Simulation summary

| Compound | System | Method | Refractive index at 1550 nm, if that lies below the direct gap, on HSE06's bands | Birefringence at 1550 nm, if that lies below the direct gap, on HSE06's bands |
|---|---|---|---|---|
| 2H-molybdenum(IV) selenide | wavelength: 1550 | HSE06 with independent particles, at 1550 nm | 3.54 | 0.825 |